First-principles data

monoclinic HfO2, Ta_{Hf}-H_{i} pair, net spin 0 μB at charge +2 and 1 μB at charge +1, in a metastable form at charge +1 | HSE06 (remark: one charge is never the lowest (negative U); the pair isn't bound at some charges) | ε(2+/1+) − Ev 4.38 eV | Ec − ε(2+/1+) 1.34 eV
amorphous In-Ga-Zn oxide (In:Ga:Zn = 1:1:4), Zn atom (bonded to 4 O; to 5 O without the defect; 2.70 Å from the defect) at interstitial H (charge -1; as a hydroxyl; nearest metals Zn at 2.3 Å, Zn at 2.7 Å, Zn at 2.7 Å, Ga at 2.8 Å and In at 2.8 Å) | LAK on r²SCAN geometries (remark: such values missed their lab check; a learned potential made the glass; metals trap two of the electrons, and in HSE06 such forms are almost never as stable as charge +1; includes a lasting rearrangement of the glass) | ⁶⁷Zn quadrupole coupling constant (C_Q) 24.8 MHz
clean Cu(111) surface, surface Cu atom (bonded to 9 Cu, and to C of the adsorbate; 0.1 Å above the adsorbate-free surface's top heavy atom; one of 2 alike) beside intact adsorbed CF2, coverage 1.14 per nm² | RPBE ΔSCF on r²SCAN+rVV10 geometries (remark: its lab check passed, but had no case like this) | EB(Cu 2p3/2) (EF = 0, calibrated to one experimental line) 932.97 eV | Cu 2p3/2 chemical shift referenced to the substrate's own Cu 2p3/2 line 0.16 eV
the reaction SiH3CH3* → CH3* + SiH3* on Si-terminated NiSi2(111) precovered with 1.7 PF3 per nm², 1.15 nm² cell | RPBE//rev-vdW-DF2 (remark: an adsorbed state may be short-lived) | reverse reaction barrier with respect to separately adsorbed products 2.73 eV
bare W(110), surface W atom (bonded to 10 W, and to N and Sn of the adsorbate; 0.2 Å above the adsorbate-free surface's top heavy atom; one of 2 alike) beside intact adsorbed Sn(NMe2)4, coverage 0.88 per nm² | RPBE ΔSCF on r²SCAN+rVV10 geometries (remark: its lab check passed, but had no case like this; at best metastable, as a reacted form is lower) | EB(W 4f7/2) (EF = 0, calibrated to one experimental line) 31.34 eV | W 4f7/2 chemical shift referenced to the substrate's own W 4f7/2 line -0.05 eV
gas-phase protolysis Mo((CH3)3CN)2(N(CH3)2)2 + CH3CH(CH3)OH → Mo(CH3CH(CH3)O)((CH3)3CN)2(N(CH3)2) + HN(CH3)2 | ωB97M-V//ωB97X-D3(BJ) | Eckart transmission coefficient for the highest-energy transition state at 100 °C 1.1 | Eckart transmission coefficient for the highest-energy transition state at 200 °C 1.1 | Eckart transmission coefficient for the highest-energy transition state at 300 °C 1 | Eckart transmission coefficient for the highest-energy transition state at 400 °C 1
θ-Al2O3 (C2/m), Hf on Al's site next to interstitial H, in its lowest form at each charge | HSE06 (remark: the supercell may bias an open shell's anisotropy; not checked against measurements) | lowest of the three principal elastic dipole components, charge -1, Fermi level pinned to the VBM (positive = lattice dilation) 17.4 eV | intermediate principal value of the elastic dipole tensor (positive = expansive) for charge state -1, Fermi level at the VBM 20.5 eV | highest principal component of the elastic dipole tensor, P_max (charge state -1, Fermi level at the valence band maximum, positive for expansion of the host) 22.6 eV
bare NiAl(110), ordered monolayer of the phosphonic acid C12H27O3P (R-PO(OH)2 → RPO3H* + ½ H2, R = dodecyl), 4.33 molecules per nm², 1 per cell | optB88-vdW on rev-vdW-DF2 geometries (remark: not checked against measurements; noisy by about 0.05 eV) | bare-substrate work function 4.92 eV
vacancy on an O site with F incorporated, near the interface of Al2O3 on InAs(001) with In termination, 0.4 Å into the amorphous Al2O3 from interface 1, the upper cation-terminated (001) face of InAs against Al2O3 | HISS (remark: one site in one model; one charge is only metastable; includes a wider rearrangement of the stack; the same calculation in HSE06 missed its lab check) | ε(+1/-1) − E_VBM, InAs 1.52 eV
one Ar atom on free-standing graphene with a trivacancy | RPBE-D3(0) on r²SCAN+rVV10 geometries (remark: r2SCAN+rVV10 missed its lab check on the few such cases measured; partly strain, at r2SCAN+rVV10's lattice constant) | ETS − E_sheet − E_gas for permeation 5.39 eV
antipolar orthorhombic Pbca HfO2 with an yttrium cation fraction of 6.25% and a compensating oxygen-vacancy concentration of 1.56% of O sites, clamped to the polar phase's (001) plane at -2% biaxial strain, in its own lowest orientation, one quasi-random Hf30Y2O63 cell | r²SCAN+rVV10 (remark: not checked against measurements) | shortest pseudocubic lattice parameter 4.934 Å | second-longest pseudocubic lattice parameter 5.140 Å | pseudocubic long-axis length 5.249 Å
wurtzite ZnO (P63mc), Li on Zn's site next to interstitial Li, charge 0, Cs symmetry, atom: the defect's Li with the longer distance to its nearest O, with 4 O, 1 Li and 3 Zn as neighbours | r2SCAN (remark: the structure may be metastable in r2SCAN) | highest single-atom vibrational wavenumber with all other atoms frozen 618 cm-1 | second-highest vibrational wavenumber from the single-atom partial Hessian (all other atoms frozen) 416 cm-1 | single-atom vibrational frequency in the softest direction with all other atoms frozen 412 cm-1
the aqueous conversion of [NbO(C3H2O4)(C3H3O4)(H2O)2] (distorted pentagonal bipyramidal, singlet, ligand bound by 4 carboxyl O, protonated at carboxyl O) to [NbO(C3H3O4)(C3H4O4)(OH)2] (octahedral, singlet, ligand bound by 3 carboxyl O, protonated at carboxyl O ×3), balanced by liquid water; ligand, in any protonation state: malonate | r²SCAN-D4/SMD//B3LYP-D4 with no outer waters (remark: not checked against measurements) | standard Gibbs free energy change at 25 °C 4.3 kJ/mol
B1 PbSe, Mg_{Pb} center, with the pure elements as reservoirs | HSE06 (remark: not checked against measurements) | formation energy with the Fermi level at midgap -1.27 eV | equilibrium charge state for a mid-gap Fermi level 0.00 e | E_form at the VBM (q = 0) -1.27 eV
a layer of atomic O on the Pt(111) surface, 10.6 O atoms/nm² | BEEF-vdW on rescaled rev-vdW-DF2 geometries (remark: the same calculation in rev-vdW-DF2 missed its lab check on pure metals; the layer reconstructs the surface, and other reconstructions may be lower) | mean adsorption energy per adsorbed O atom with respect to gaseous H2O minus H2, negative = exothermic 1.63 eV
SiH4 adsorbed on Si-terminated PtSi(011) (axes b < a < c) precovered with 15.8 Si per nm², 1.58 nm² cell | r²SCAN+rVV10//rev-vdW-DF2 (remark: the same calculation in rev-vdW-DF2 missed its lab check on clean surfaces; the search may have missed a lower arrangement of the layer) | binding energy to the surface (negative if bound) -0.26 eV | ΔΔE_ads vs. clean surface (positive = weaker binding) -0.02 eV